Simulation summary

Within PET-OMat-S (machine-learned potential), Al2Cs2P2S (#12) is found to have an average volume per atom of 29 Å^3/atom. In3S6Sc2Y (#12) was studied in MN12-SX, where its theoretical E_g equals 1.5 eV. Within r2SCAN meta-GGA, IrS2Tl (#166) is found to have a mass per unit volume of 9.293 g cm⁻³, an average nearest-neighbor distance of 2.603 Å, a lattice constant a of 3.681 Å, a cell parameter along the c axis of 21.04 Å and an average Tl-site bond length (6 nearest neighbors) of 3.186 Å. Within DFT (PBEsol), cubic aluminium phosphide (-1% uniaxial strain along [110]) is found to have an average volume per atom of 20 Å^3/atom.